DFT results

the reaction SiH3SiH* → SiH3* + SiH* on Sc/Si-terminated ScSi(010) (axes c < a < b) by optB88-vdW//rev-vdW-DF2 (remark: not checked against measurements) -> ΔE_rxn (species adsorbed separately) -0.41 eV
Ni(TMEDA)Cl2* + Zn* → Ni(TMEDA)Cl* + ZnCl* on Ni(111), tmeda: tetramethylethylenediamine by RPBE//rev-vdW-DF2 (remark: this method puts whole depositions too far uphill) -> ΔE_rxn (species adsorbed separately) -1.22 eV
cyclo[CH(SiCl3)CHCHCHCH]* + * → cyclo[CH(SiCl2)CHCHCHCH]* + Cl* on Si/Ti-terminated TiSi2(131) in the C54 structure, Miller indices referred to axes with a < b < c by r2SCAN+rVV10//rev-vdW-DF2 (remark: not checked against measurements) -> ΔE_rxn (species adsorbed separately) -2.09 eV
the reaction Si3H8* → SiH3SiH2SiH2* + H* on Si-terminated NbSi2(10-12) precovered with 13.7 Si per nm², 1.53 nm² cell by r2SCAN+rVV10//rev-vdW-DF2 (remark: not checked against measurements; the layer has a lower arrangement that the search missed) -> ΔE_rxn (species adsorbed separately) -1.12 eV
the reaction cyclo[CH(SiH3)CHCHCHCH]* → cyclo[CH(SiH2)CHCHCHCH]* + H* on Si-terminated Mo5Si3(110) by RPBE//rev-vdW-DF2 (remark: not checked against measurements) -> ΔE_rxn (species adsorbed separately) -0.87 eV
H2* + F* → HF* + H* on Ir(211) predosed to 14.6 F per nm², 1.09 nm² surface supercell by optB88-vdW//rev-vdW-DF2 (remark: not checked against measurements; the layer rearranges into a higher form than its reference, and a lower one may exist; an adsorbed state may be short-lived; the layer rearranges into a lower form than its reference; the layer has a lower arrangement that the search missed) -> ΔE_rxn (species adsorbed separately) -1.52 eV
SiFN(CH3)2* → SiN(CH3)2* + F* on Co/Si-terminated CoSi2(110) by rev-vdW-DF2 (remark: not checked against measurements; the surface itself rearranges) -> ΔE_rxn (species adsorbed separately) -0.07 eV
GaP(110) at zero adsorbate coverage, etch step *GaF + HF(g) → *GaF-F + H (on 1 P) (HF splitting its H-F bond; once the site has reacted with 1 HF), surface unit cell of 1.25 nm² by ωB97M-V//r2SCAN+rVV10 (remark: not checked against measurements; other bonds change too; the product isn't quite the equation's) -> energy of the product relative to the separated reactants -0.91 eV
reaction Ni(acac)2* → Ni(acac)* + acac* on Al-terminated Ni2Al3(10-11), acac: acetylacetonate by r2SCAN+rVV10//rev-vdW-DF2 (remark: this method puts whole depositions too far uphill) -> ΔE_rxn (species adsorbed separately) -1.44 eV
the reaction SiHOCH3* → CH3O* + SiH* on Si-terminated ZrSi2(021) (axes c < a < b) by r2SCAN+rVV10//rev-vdW-DF2 (remark: not checked against measurements) -> ΔE_rxn (species adsorbed separately) -0.90 eV
the reaction Rh(EtCp)(cod)* → Rh(cyclo[C(CHCH3)CHCHCHCH])(cod)* + H* on Rh(100), cod: 1,5-cyclooctadiene by rev-vdW-DF2 (remark: this method puts whole depositions too far uphill; an adsorbed state has a lower form, perhaps behind a barrier; an adsorbate's ring lies on the surface, and has nearly left its metal) -> ΔE_rxn (species adsorbed separately) -2.05 eV
AlH(CH3)2Cl* → Al(CH3)2Cl* + H*, Al/Cu-terminated θ-CuAl2(101) by r2SCAN+rVV10//rev-vdW-DF2 (remark: this method puts whole depositions too far uphill; a bond is so stretched that an adsorbate may be little more than its pieces) -> ΔE_rxn (species adsorbed separately) -0.19 eV
elementary step Si3H8* → SiH3SiHSiH3* + H* on δ-phase Ni2Si(100) in the b < a < c axis setting (Ni termination) with Si pre-adsorbed at 13.4 per nm², 1.05 nm² surface supercell by RPBE//rev-vdW-DF2 (remark: not checked against measurements; the surface itself rearranges) -> ΔE_rxn (species adsorbed separately) -1.51 eV
(10-10)-oriented AlN with one Al–OH bond per surface Al and one N–H bond per surface N, etch step *Al + *NH2 + HCl(g) → *Al-Cl + NH3(g) (HCl turning NH2 into NH3; once the site has reacted with 1 HCl), 0.93 nm² supercell by rev-vdW-DF2//r2SCAN+rVV10 (remark: not checked against measurements; includes the relief of any strain from the step before; other bonds change too; the surface is metastable, as it has a lower form) -> ΔE_rxn with reactants and products at infinite separation -0.05 eV, E(adsorbed products) − E(separated reactants) -0.21 eV
the reaction Al(CH3CH(CH2)CH3)(EtCp)* → Al(CH3CH(CH2)CH3)* + (EtCp)* on Al-terminated NiAl(100) by RPBE//rev-vdW-DF2 (remark: this method puts whole depositions too far uphill; an adsorbate's ring lies on the surface, and has nearly left its metal) -> ΔE_rxn (species adsorbed separately) -1.50 eV
reaction CuH* → Cu* + H* on Al/Cu-terminated η2-CuAl(001) (axes b < c < a) by optB88-vdW//rev-vdW-DF2 (remark: this method puts whole depositions too far uphill) -> ΔE_rxn (species adsorbed separately) 0.46 eV